Computed values

Ta2Mo3VC3 (P3m1)
functional: PET-OMAD-S (machine-learned potential)
bulk modulus: 245 GPa

Ba4PdPt3Te4 (C2, No. 5)
functional: r²SCAN
bulk modulus: 63 GPa

Ga5N4Sb (Cm, No. 8)
functional: MACE-MPA-0 (machine-learned potential)
bulk modulus: 90 GPa

half-Heusler ScPtSb
functional: GGA-PBEsol
bulk modulus: 126 GPa

Ti6AgSb2 (P-62m, No. 189)
functional: GGA-PBEsol
bulk modulus: 127 GPa

BaMn2P2O (P4/mmm)
functional: GGA-PBEsol
bulk modulus: 72 GPa

Cd2Si2AsSb3 (C2, No. 5)
functional: GGA-PBEsol
bulk modulus: 55 GPa

Sc4TiC4 (I4/m, No. 87)
functional: MACE-MPA-0 (machine-learned potential)
bulk modulus: 131 GPa

RbGaPH (P63mc, No. 186)
functional: GGA-PBEsol
bulk modulus: 40 GPa

GaAlInB2N5 (Cm, No. 8)
functional: GGA-PBEsol
bulk modulus: 225 GPa

ZrMoNbN3 (P3m1, No. 156)
functional: MACE-MPA-0 (machine-learned potential)
bulk modulus: 243 GPa

yttrium oxytelluride (Y2O2Te) (P-3m1, No. 164)
functional: MACE-MPA-0 (machine-learned potential)
bulk modulus: 75 GPa

hcp strontium (P63/mmc, No. 194)
functional: DFT-LDA
bulk modulus: 13 GPa
lab value: Sr (fcc, Fm-3m): bulk modulus = 11.6 GPa

In2BP3 (Imm2)
functional: GGA-PBEsol
bulk modulus: 85 GPa

YNiSi (P-6m2)
functional: r²SCAN
remark: doubtful: it relaxed to a cell whose proportions differ from the given one's by over 8%
bulk modulus: 112 GPa

V2MoRu (P4/mmm, No. 123)
functional: PET-OMAD-S (machine-learned potential)
bulk modulus: 238 GPa

K2NaOBr (P4/mmm)
functional: GAM
bulk modulus: 22 GPa

In5As4Sb (I-4m2, No. 119)
functional: SOGGA
bulk modulus: 54 GPa

NaLiZnSeS (Cm, No. 8)
functional: HSE
bulk modulus: 38 GPa

NbSiC2 (P63mc)
functional: GGA-PBEsol
bulk modulus: 201 GPa

GeTiS2Se2 (P3m1)
functional: rVV10
bulk modulus: 38 GPa

GaAl2As3 (C2221, No. 20)
functional: GFN1-xTB (tight binding)
bulk modulus: 63 GPa

Ag2AcLaSe4 (P2/m)
functional: GGA-PBEsol
bulk modulus: 59 GPa

K2S (Fm-3m)
functional: PET-OMAD-S (machine-learned potential)
bulk modulus: 19 GPa

Sn5Si3 (P-43m, No. 215)
functional: PET-OMat-S (machine-learned potential)
bulk modulus: 46 GPa

ZrSn2SiO8 (Cmm2)
functional: r²SCAN
bulk modulus: 229 GPa

Pd3Se2 (R32, No. 155)
functional: MACE-MPA-0 (machine-learned potential)
bulk modulus: 64 GPa

SrAlSiO4F (C2/c)
functional: GGA-PBEsol
bulk modulus: 132 GPa

Ti2WMoS2Se6 (Pmm2)
functional: rVV10
bulk modulus: 47 GPa

Zr2Ti2BiSb (I4mm, No. 107)
functional: HSE
bulk modulus: 121 GPa

Zn4Se2STe (Pm, No. 6)
functional: GGA-PBEsol
bulk modulus: 62 GPa

Ta2PdAuAl2 (C2/m)
functional: EAM (force field)
remark: doubtful: it relaxed to a cell whose proportions differ from the given one's by over 8%
bulk modulus: 151 GPa